Simulation summary

Compound & Symmetry & Case & Theory & net μ_spin per cell [Bohr magnetons] & Largest local magnetic moment (spin contribution) [Bohr magnetons] \\
\hline
Sr2LaTaO6 & P21/c & Ba substituting for La, 1 in 4 & GGA-PBEsol & 1 & 0.122 \\